Calculated properties

r2SCAN meta-GGA predicts that MoReTe4 [P-6m2] has a density of states within about 0.2 eV of the Fermi energy of 0.318 states/eV per atom, a DOS spin polarization near EF of 76.70 % and a maximum site-projected spin moment of 0.868 μB. vdW-DF-cx gives Al4N3As [P3m1] (remark: doubtful: it includes the strain energy of another functional's geometry) a formation energy from the elements of -0.8 eV atom⁻¹. PET-MAD-S 1.6 (machine-learned potential) gives LuCuPF [R3m] a lowest optical phonon frequency at Γ (imaginary shown as negative) of 115.6 cm⁻¹. LAK predicts that Mn2P [P-62m] (spin-unpolarized) (remark: doubtful: it includes the strain energy of another functional's geometry) has an energy difference ΔE with respect to the ferromagnetically initialised state of 868.2 meV per Mn atom. DFT (PBEsol) gives perovskite BaZrS3 [Pnma] an average volume per atom of 24 Å3/atom. PET-OMat-S (machine-learned potential) predicts that ordered SnS1.25Se0.75 [Cm] (remark: without LO-TO splitting) has a top zone-centre optical mode of 291 cm⁻¹. r2SCAN meta-GGA gives cubic double perovskite Sr2AlTaO6 a computed direct gap Eg,dir of 4.191 eV. MACE-MPA-0 (machine-learned potential) gives TlGaAlP3 [Imm2] a Hill shear modulus of 32.86 GPa, an E_Hill of 86.77 GPa, a ν_VRH of 0.320, a longitudinal acoustic velocity (polycrystalline average) of 5.106 km/s, a shear sound speed (polycrystalline) of 2.626 km/s and a Debye characteristic temperature from elastic data of 308.4 K. PET-MAD-S 1.6+D3(BJ) (machine-learned potential) predicts that AlB3P4 [Imm2] (remark: doubtful: it relaxed to a cell whose proportions differ from the given one's by over 8%; without LO-TO splitting) has a top zone-centre optical mode of 1049 cm⁻¹. DFT (PBEsol) gives RuCoNi2Ge4 [Pm] a density of states within about 0.4 eV of the Fermi energy of 0.426 states/eV per atom. DFT (PBEsol) gives Mn3SSe2 [C2/m] ((010) biaxial strain, ε = +3%) a net magnetic moment μ of 0.0 μB/atom. DFT (PBE) predicts that HfSnO4 [P-4m2] (remark: doubtful: it includes the strain energy of another functional's geometry) has a formation energy from the elements of -2.4 eV atom⁻¹.